{"formula": "OH-terminated amorphous HfO2 (6.7 OH nm⁻²)", "case": "reaction O-H* + Ru(EtCp)2 → O-Ru(EtCp)* + EtCpH (Ru(EtCp)2 = bis(ethylcyclopentadienyl)ruthenium) at a full inhibitor layer of aniline (bound by aniline + OH* → C6H6N* + H2O; 4.2 per nm²), 1.19 nm² cell", "xc": "r²SCAN+rVV10", "remark": "not checked against measurements; from a constrained structure, not a true saddle; one patch of a glass that a learned potential made", "ETS − E(separated reactants) [eV]": 4.66, "ΔE‡ (from the adsorbed state) [eV]": 5.44, "change in transition-state energy on inhibition, inhibited minus uninhibited, most favourable site on each surface [eV]": 3.98}
{"formula": "MgAl2O4 (amorphous)", "case": "reaction Mg-O + H2O → Mg-OH + H-O of one molecule with one Mg-O bond, at one 2.2 Å bond picked as typical, with the attacked Mg bonded to 5 O, and the leaving O to 2 Al and 2 Mg at angles of 90°, 95° and 106° to the bond", "xc": "rev-vdW-DF2 on r²SCAN+rVV10 geometries", "remark": "barely checked against measurements; a learned potential made the glass; other bonds change too; probably about 0.2 eV too low, to judge by coupled cluster on molecules; the search is unsure in glasses with a metal", "barrier height ΔE‡ relative to the infinitely separated molecule and glass [eV]": 1.41, "ETS − E(lowest state of the molecule beside the bond) [eV]": 0.24}
{"formula": "OH-terminated amorphous Ta2O5 (4.7 OH nm⁻²)", "case": "reaction [C5H13O2Si]* + Ru(tmm)(CO)3 → [C5H13O2Si]Ru(tmm)(CO)2* + CO (Ru(tmm)(CO)3 = tricarbonyl(trimethylenemethane)ruthenium) at a full inhibitor layer of trimethoxy(propyl)silane (bound by Si(nPr)(OMe)3 + H* → SiC5H13O2* + CH4O; 1.6 per nm²), less one molecule per cell,, 1.27 nm² cell", "xc": "rev-vdW-DF2//r²SCAN+rVV10", "remark": "not checked against measurements; an unconfirmed saddle; one patch of a glass that a learned potential made; the slab has a lower form", "ETS − E(separated reactants) [eV]": 1.39, "ΔE‡ (from the adsorbed state) [eV]": 1.97}
{"formula": "pristine TiN(100)", "case": "reaction Ru(dmbd)(CO)3 → Ru(dmbd)(CO)2* + CO* (Ru(dmbd)(CO)3 = tricarbonyl(2,3-dimethylbutadiene)ruthenium) at a full inhibitor layer of trimethoxy(propyl)silane (bound by Si(nPr)(OMe)3 → SiC5H13O2* + CH3O*; 1.7 per nm²), 1.78 nm² cell", "xc": "optB88-vdW//r²SCAN+rVV10", "remark": "not checked against measurements; an unconfirmed saddle", "ETS − E(separated reactants) [eV]": 0.77, "change in transition-state energy on inhibition, inhibited minus uninhibited, most favourable site on each surface [eV]": 1.61}
{"formula": "clean molybdenum (110) surface", "case": "reaction Mo(NtBu)2(NMe2)2 → Mo(NtBu)2(NMe2)* + NMe2* (Mo(NtBu)2(NMe2)2 = bis(tert-butylimido)bis(dimethylamido)molybdenum) at a full inhibitor layer of butanal (bound by butanal → C4H7O* + ½ H2; 5.9 per nm²), less one molecule per cell,, 1.54 nm² cell", "xc": "rev-vdW-DF2//r²SCAN+rVV10", "remark": "not checked against measurements; a structure isn't fully relaxed; from a constrained structure, not a true saddle", "ETS − E(separated reactants) [eV]": 4.80, "ΔE‡ (from the adsorbed state) [eV]": 5.43, "change in transition-state energy on inhibition, inhibited minus uninhibited, most favourable site on each surface [eV]": 8.81}
{"formula": "amorphous Al2O3 with 7.2 OH per nm²", "case": "reaction [C2F3O2]* + Mo(CO)6 → [C2F3O2]Mo(CO)5* + CO at a full inhibitor layer of CF3COOH (bound by CF3COOH + OH* → C2O2F3* + H2O; 3.6 per nm²), 1.11 nm² cell", "xc": "ωB97M-V//r²SCAN+rVV10", "remark": "not checked against measurements; an unconfirmed saddle; one patch of a glass that a learned potential made; the slab has a lower form", "ETS − E(separated reactants) [eV]": 0.81, "ΔE‡ (from the adsorbed state) [eV]": 1.46}
{"formula": "hydrogenated amorphous silicon carbon nitride (SiCN:H) with 39 at.% H (model composition Si36N22C28H54)", "case": "reaction Si-H + CH3OH → Si-OCH3 + H2 of one molecule with one Si-H bond, lowest found in a search over such bonds", "xc": "PBE0-D3(BJ) on r²SCAN+rVV10 geometries", "remark": "barely checked against measurements; the glass is a bond-switching model; probably about 0.2 eV too low, to judge by coupled cluster on molecules", "barrier height ΔE‡ relative to the infinitely separated molecule and glass [eV]": 0.97}
{"formula": "bare Cu(111)", "case": "reaction Hf(NEtMe)4 → Hf(NEtMe)3* + NEtMe* (Hf(NEtMe)4 = tetrakis(ethylmethylamido)hafnium) at a full inhibitor layer of butanethiol (bound by BuSH → C4H9S* + ½ H2; 6.1 per nm²), less one molecule per cell,, 1.48 nm² cell", "xc": "rev-vdW-DF2//r²SCAN+rVV10", "remark": "not checked against measurements; a surface atom is drawn up, over an unknown barrier; from a constrained structure, not a true saddle", "ETS − E(separated reactants) [eV]": 3.15, "ΔE‡ (from the adsorbed state) [eV]": 3.73, "change in transition-state energy on inhibition, inhibited minus uninhibited, most favourable site on each surface [eV]": 4.02}
{"formula": "P2O5-SiO2 glass with an atomic ratio Si:P of 8:1 (model composition Si32P4O74)", "case": "reaction Si-O + HCl → Si-Cl + H-O of one molecule with one Si-O bond, at one 1.63 Å bond picked for a low product, with the attacked Si bonded to 4 O, and the leaving O to 2 Si at an angle of 137° to the bond", "xc": "PBE0-D3(BJ) on r²SCAN+rVV10 geometries", "remark": "barely checked against measurements; the glass is a bond-switching model; probably about 0.2 eV too low, to judge by coupled cluster on molecules", "barrier height ΔE‡ relative to the infinitely separated molecule and glass [eV]": 2.22}
{"formula": "OH-terminated amorphous SiO2 (4.1 OH nm⁻²)", "case": "reaction O-H* + HfCp(NMe2)3 → O-Hf(C5H5)(NMe2)2* + HNMe2 (HfCp(NMe2)3 = (cyclopentadienyl)tris(dimethylamido)hafnium) at a full inhibitor layer of methanesulfonic acid (bound by MeSO3H + OH* → CH3SO3* + H2O; 3.4 per nm²), 1.45 nm² cell", "xc": "r²SCAN+rVV10", "remark": "not checked against measurements; from a constrained structure, not a true saddle; one patch of a glass that a learned potential made; the slab has a lower form", "ETS − E(separated reactants) [eV]": 1.36, "ΔE‡ (from the adsorbed state) [eV]": 2.10, "change in transition-state energy on inhibition, inhibited minus uninhibited, most favourable site on each surface [eV]": 2.95}
{"formula": "a-SiC:H with 42 at.% H (modeled as Si40C44H60)", "case": "reaction Si-Si + H2O → Si-OH + H-Si of one molecule with one Si-Si bond, at one 2.49 Å bond picked for a low product, with the attacked Si bonded to 1 H, 2 C and 1 Si, and the leaving Si to 3 C and 1 Si at angles of 98°, 107° and 135° to the bond", "xc": "rev-vdW-DF2 on r²SCAN+rVV10 geometries", "remark": "barely checked against measurements; the glass is a bond-switching model; probably about 0.2 eV too low, to judge by coupled cluster on molecules", "barrier height ΔE‡ relative to the infinitely separated molecule and glass [eV]": 1.67, "ETS − E(lowest state of the molecule beside the bond) [eV]": 1.83}
{"formula": "Si30C10O55H30 supercell representing OSG (SiCOH) with 1 terminal methyl per 3 Si", "case": "reaction Si-O + HCl → Si-Cl + H-O of one molecule with one Si-O bond, at one 1.63 Å bond picked for a low product, with the attacked Si bonded to 3 O and 1 C, and the leaving O to 2 Si at an angle of 151° to the bond", "xc": "rev-vdW-DF2 on r²SCAN+rVV10 geometries", "remark": "barely checked against measurements; the glass is a bond-switching model; probably about 0.2 eV too low, to judge by coupled cluster on molecules", "barrier height ΔE‡ relative to the infinitely separated molecule and glass [eV]": 0.98, "ETS − E(lowest state of the molecule beside the bond) [eV]": 1.03}
{"formula": "bare W(110)", "case": "reaction HfCpCl3 → C5H4Cl3Hf* + H* (by C-H scission; HfCpCl3 = trichloro(cyclopentadienyl)hafnium) at a full inhibitor layer of aniline (bound by aniline → C6H6N* + ½ H2; 2.0 per nm²), 1.48 nm² cell", "xc": "r²SCAN+rVV10", "remark": "not checked against measurements", "ETS − E(separated reactants) [eV]": -0.72, "ΔE‡ (from the adsorbed state) [eV]": 0.37, "change in transition-state energy on inhibition, inhibited minus uninhibited, most favourable site on each surface [eV]": 2.18, "final-state energy with products adsorbed, relative to reactants at infinite separation [eV]": -1.09}
{"formula": "amorphous Si3N4 with surface densities of 4.3 NH2 and 4.3 NH per nm²", "case": "reaction N-H* + Ru(EtCp)2 → N-Ru(EtCp)* + EtCpH (Ru(EtCp)2 = bis(ethylcyclopentadienyl)ruthenium) at a full inhibitor layer of dichlorodimethylsilane (bound by SiMe2Cl2 + H* → SiC2H6Cl* + HCl; 2.6 per nm²), 1.16 nm² cell", "xc": "r²SCAN+rVV10", "remark": "not checked against measurements; a higher saddle may lie on the way; an unconfirmed saddle; its edge-sharing tetrahedra may be unusually reactive; one patch of a glass that a learned potential made; the slab has a lower form", "ETS − E(separated reactants) [eV]": 3.41, "ΔE‡ (from the adsorbed state) [eV]": 4.22, "change in transition-state energy on inhibition, inhibited minus uninhibited, most favourable site on each surface [eV]": 1.79}
{"formula": "bare Ru(0001)", "case": "reaction [C2H3O2]* + Hf(NEtMe)4 → NEtMe* + [C2H3O2]Hf(NEtMe)3* (Hf(NEtMe)4 = tetrakis(ethylmethylamido)hafnium) at a full inhibitor layer of acetic acid (bound by AcOH → C2H3O2* + ½ H2; 7.6 per nm²), less one molecule per cell,, 1.57 nm² cell", "xc": "optB88-vdW//r²SCAN+rVV10", "remark": "not checked against measurements; from a constrained structure, not a true saddle", "ETS − E(separated reactants) [eV]": 2.23, "ΔE‡ (from the adsorbed state) [eV]": 3.17}
{"formula": "fluorosilicate glass (SiOF) with 7% F (modelled as Si36F8O68)", "case": "reaction Si-O + H2O → Si-OH + H-O of one molecule with one Si-O bond, at one 1.63 Å bond picked as typical, with the attacked Si bonded to 4 O, and the leaving O to 2 Si at an angle of 130° to the bond", "xc": "PBE0-D3(BJ) on r²SCAN+rVV10 geometries", "remark": "barely checked against measurements; the glass is a bond-switching model; probably about 0.2 eV too low, to judge by coupled cluster on molecules", "barrier height ΔE‡ relative to the infinitely separated molecule and glass [eV]": 1.47, "ETS − E(lowest state of the molecule beside the bond) [eV]": 1.10}